Simulation summary

C10H10ClNO (P21) by r2SCAN+rVV10 → average partial charge on carbon by Bader partitioning 0.18 e, average partial charge on hydrogen by Bader partitioning 0.15 e, average partial charge on oxygen by Bader partitioning -1.21 e, average partial charge on nitrogen by Bader partitioning -1.31 e, average partial charge on chlorine by Bader partitioning -0.77 e
K3Dy2YO6 (C2/m) by r2SCAN meta-GGA → average partial charge on potassium by Bader partitioning 0.81 e, average partial charge on dysprosium by Bader partitioning 2.11 e, average partial charge on yttrium by Bader partitioning 2.16 e, average partial charge on oxygen by Bader partitioning -1.47 e
Ba-Pd-Zn-Ga compound BaPdZn2Ga (Imm2) by r2SCAN meta-GGA → average partial charge on barium by Bader partitioning 1.26 e, average partial charge on palladium by Bader partitioning -0.76 e, average partial charge on zinc by Bader partitioning -0.15 e, average partial charge on gallium by Bader partitioning -0.19 e
cobalt rhodium selenide (CoRhSe4) (P2/m) by r2SCAN+rVV10 → average partial charge on cobalt by Bader partitioning 0.53 e, average partial charge on rhodium by Bader partitioning 0.29 e, average partial charge on selenium by Bader partitioning -0.21 e
Sr-Rh-Zn compound SrRhZn (Pnma) by r2SCAN meta-GGA → average partial charge on strontium by Bader partitioning 1.29 e, average partial charge on rhodium by Bader partitioning -1.17 e, average partial charge on zinc by Bader partitioning -0.12 e
MnRh3Pt (P21/m) by r2SCAN meta-GGA → average partial charge on manganese by Bader partitioning 0.90 e, average partial charge on rhodium by Bader partitioning -0.11 e, average partial charge on platinum by Bader partitioning -0.56 e
sodium magnesium iridium hydride (NaMgIrH4) (P21/m) by r2SCAN meta-GGA → average partial charge on sodium by Bader partitioning 0.85 e, average partial charge on magnesium by Bader partitioning 1.65 e, average partial charge on iridium by Bader partitioning -0.82 e, average partial charge on hydrogen by Bader partitioning -0.42 e
Y-Pt-In compound Y3Pt4In2 (C2/m) by r2SCAN meta-GGA → average partial charge on yttrium by Bader partitioning 1.78 e, average partial charge on platinum by Bader partitioning -1.51 e, average partial charge on indium by Bader partitioning 0.35 e